Simulation summary

Task: estimate the r²SCAN+U result for Rb2HgNiF6 (P4/mmm).
Answer: density 5.55 g/cc and E_hull (compound itself excluded from the hull) 30 meV/atom

Task: estimate the r2SCAN result for Hg1 Sn1 Sr1 (No. 186).
Answer: density 7.70 g/cc, cohesive energy 2.48 eV atom⁻¹ and D(EF) 0.08 per eV per atom

Task: estimate the r2SCAN result for Li2GeWO6 (Pnn2).
Answer: density 6.03 g/cc and cohesive energy 5.39 eV atom⁻¹

Q: What does r2SCAN give for Lu2 O3 (No. 115)?
A: The density is 9.03 g/cc and the cohesive energy is 6.98 eV atom⁻¹.
Experiment gives Lu2 O3 (Ia-3) a density of 9.41 g/cm³.

Q: What does r²SCAN+U give for Ge1 La2 Ni1 O6 (No. 148)?
A: The density is 7.13 g/cc.

Q: What does r²SCAN+rVV10 give for Cu1 Na1 Sn1 Te2 (No. 129)?
A: The density is 5.81 g/cc, the E_hull (compound itself excluded from the hull) is 45 meV/atom and the cohesive energy is 3.18 eV atom⁻¹.

Q: What does r2SCAN give for LiCuCl2 (P63/mmc)?
A: The density is 2.82 g/cc and the cohesive energy is 3.29 eV atom⁻¹.

Task: estimate the PBE result for LuIrSi (Pnma).
Answer: density 12.67 g/cc, E_hull (compound itself excluded from the hull) -78 meV/atom, cohesive energy 6.43 eV atom⁻¹ and D(EF) 0.32 per eV per atom

Q: What does r²SCAN+rVV10 give for Br3 Ni1 Tl1 (No. 194)?
A: The density is 6.35 g/cc, the E_hull (compound itself excluded from the hull) is 34 meV/atom and the cohesive energy is 3.11 eV atom⁻¹.

Q: What does r²SCAN+rVV10 give for pyrochlore Y₂V₂O₇?
A: The density is 5.24 g/cc and the cohesive energy is 6.81 eV atom⁻¹.

Q: What does HSE06 give for Ba3Dy4O9 (R32)?
A: The density is 7.37 g/cc.

Task: estimate the r²SCAN+rVV10 result for B2 Li1 Na1 O4 (No. 82).
Answer: density 3.07 g/cc, E_hull (compound itself excluded from the hull) 69 meV/atom and cohesive energy 5.81 eV atom⁻¹

Task: estimate the r2SCAN result for SrCuO3 (Pm-3m).
Answer: density 5.88 g/cc, cohesive energy 4.37 eV atom⁻¹ and D(EF) 0.51 per eV per atom

Q: What does r²SCAN+U give for Cl6 Cs2 Ga1 Rb1 (No. 2) (NM calculation)?
A: The density is 3.24 g/cc.

Task: estimate the r²SCAN+U+rVV10 result for CoICl (P3m1).
Answer: density 4.71 g/cc and E_hull (compound itself excluded from the hull) 68 meV/atom

Task: estimate the r²SCAN+rVV10 result for Cs2 Ni1 Te2 (No. 71).
Answer: density 5.33 g/cc, E_hull (compound itself excluded from the hull) 59 meV/atom and cohesive energy 3.12 eV atom⁻¹